Task: estimate the r2SCAN result for a Zn atom (bonded to 4 O; 3.10 Å from the defect) at interstitial H (charge +1; as a hydroxyl; nearest metals Zn at 2.5 Å, In at 2.6 Å, Ga at 2.9 Å, Zn at 2.9 Å and Zn at 3.1 Å) in amorphous InGaZnO4 generated with a cooling rate of 3 K/ps (remark: such values missed their lab check; a learned potential made the glass; includes a lasting rearrangement of the glass).
Answer: ⁶⁷Zn quadrupolar coupling constant C_Q 33.0 MHz and ηQ 0.63